Computed values

crystal; space group; system; method; result
Se3Sn2TeZn2; Cm; -; PET-OMAD-S (machine-learned potential); atomic volume 27.1 Å^3/atom
GeO8Zr3; I-42m; [001]–[110] shear strain: +0.75%; PBEsol; computed minimum vertical band gap 4.202 eV
CaIrRh; Imma; in the SrIrRh lattice; PBEsol; "electronic DOS in a window of about ±0.2 eV centered on the Fermi energy 1.046 states/eV per atom; isotropically averaged Drude plasma energy 3.875 eV; ρ × λ (directional average) 12.71 10⁻¹⁶ Ω m²"
RuPt2Al4; R-3m; +2% uniaxial strain along [0001], other dimensions held; r2SCAN; "electronic DOS in a window of about ±0.2 eV centered on the Fermi energy 0.247 states/eV per atom; elastic strain energy 5.430 meV atom⁻¹; axial stress under uniaxial loading (tensile positive) 5.638 GPa"